DFT results

Formula & System & Method & Remark & NQCC C_Q for Ga-71 [MHz] \\
\hline
amorphous InGaZnO$_{4}$ quenched at 270 K/ps & Ga atom (bonded to 5 O; 3.77 Å from the defect) at an O vacancy holding two H (charge +2; as one H on metal and a hydroxyl; the missing O was bonded to 3 Zn; nearest metals Zn at 1.8 Å, Zn at 2.2 Å, Zn at 2.5 Å, Zn at 3.2 Å and In at 3.7 Å) & HSE06 on r2SCAN geometries & such values missed their lab check; a learned potential made the glass & -28.3 \\